Calculated properties

Bi2RuFeO6 (R3), +6.75% [1-100]/[0001] shear strain; DFT-PBEsol; magnetization M: 0.38 μB per atom
AuH4CoO4 (P-1); hybrid DFT (HSE06); magnetization M: 0.20 μB per atom
MgScV3O8 (Cc); DFT (r2SCAN); magnetization M: 0.31 μB per atom
KVF6 (P4_2/mcm); DFT (r2SCAN); magnetization M: 0.00 μB per atom
FeCoPd (P3m1), +2% uniaxial deformation along [0001], cell otherwise fixed; DFT-PBEsol; magnetization M: 1.57 μB per atom
LaMnAg2 (P4/mmm); DFT (r2SCAN); magnetization M: 1.09 μB per atom
Cr2F3Cl3, freestanding sheet, uniaxial ΔL/L_0 = +2.4% along the in-plane direction orthogonal to a shortest lattice vector; DFT (r2SCAN); magnetization M: 0.75 μB per atom
CoNi2WO6 (R3); PBEsol+U; magnetization M: 0.30 μB per atom